Calculated properties

LTT NiLa₂O₄ by DFT (r2SCAN) → maximum magnon velocity 63 km/s, slowest magnon speed 0.52 km/s